HSE06 hybrid DFT gives the (01-1) surface of Na2MnP2O7 (P-1) (ending in NaO over O, from the bulk band edges) an ionization potential of 6.60 eV.
HSE06 hybrid DFT gives P hopping between interstitial positions in cadmium(II) telluride (CdTe) (-1 charge state) (remark: In r2SCAN, at the highest saddle, a mostly filled level lies 0.28 eV above the host's conduction edge, so with that method's gap the defect may not hold this charge there; this method missed its lab check) a migration barrier (in all three dimensions) of 0.58 eV.